First-principles data

Formula  Space group  measured  Method  Result
MgTe  P4/nmm  MgTe (phase not stated): density = 3.86 g/cm³ (hexagonal), cohesive energy = 2.96 eV per atom (heats of formation)  r2SCAN+rVV10  density 4.01 g/cm³; energy above competing phases 96 meV/atom; cohesive energy 3.09 eV/atom
scandium nickel silicide ScNi4Si  Cccm, No. 66  -  r2SCAN  density 6.81 g/cm³; energy above competing phases 34 meV/atom; cohesive energy 5.10 eV/atom; states at Fermi level 0.75 per eV per atom
intermetallic Re5Al8  I4/m, No. 87  -  r2SCAN  density 10.21 g/cm³; cohesive energy 5.31 eV/atom; states at Fermi level 0.627 per eV per atom
neodymium yttrium tantalum nitride Nd2YTaN4  C2/c, No. 15  -  r2SCAN  density 8.94 g/cm³; states at Fermi level 0.235 per eV per atom